Calculated properties

Calculations on Zn5MgS6 (Cm) ([001] axis strained uniaxially by +3%) with PBE yield a distance from S to its farthest first-shell neighbor of 2.471 angstrom and a mean transverse normal strain of -0.961 %.
Calculations on Zn7SeSTe5 (Cm) with LDA yield a ΔE_f of -0.5 eV per atom.
Calculations on PbLi (P-6m2) with PET-MAD-S 1.6 (machine-learned potential) (remark: without LO-TO splitting) yield a highest-frequency Γ mode without LO–TO splitting of 336 1/cm.
With LDA, we obtain for InBPAs (P3m1) (-0.8% biaxial strain in the (10-10) plane) an electronic density of states near the Fermi level (within about 0.2 eV) of 0.081 states/eV per atom, an E(ε) − E(0) of 1.632 meV per atom and an average in-plane stress (tensile positive) of -1.666 GPa.
With PBEsol, we obtain for NiPt3GeSi3 (Pm) (at a pressure of 8 GPa) a V/N of 14 Å³ per atom.
Calculations on HfSiO4 (Cmmm) (on the lattice of TiSiO4) with HSE06 yield a calculated VBM–CBM gap of 3.3 eV. Experiment gives unstrained HfSiO4 (amorphous) a band gap of 6.0 eV.
Calculations on Zn2PI (P-6m2) (at a pressure of 0.5 GPa) with rVV10 yield a V/N of 22 Å³ per atom.
Calculations on Zn5MgO6 (R3) with rigid-ion Morse (force field) yield a V/N of 12 Å³ per atom.